Simulation summary

When the [Ni(NH2OH)(H2O)5]2+ cation in aqueous media (octahedral, triplet, ligand bound by 1 amine N, protonated at O on N; ligand, in any protonation state: hydroxylamine) is calculated with B3LYP-D4/C-PCM with 12 explicit outer waters, the mean coordination bond length ⟨Ni–N(amine)⟩ is 2.088 angstrom, the mean Ni–O(H2O) bond length is 2.119 angstrom, the total number of HBs donated to the outer solvating waters is 11 and the number of HOH···solute hydrogen bonds from the outer waters is 6.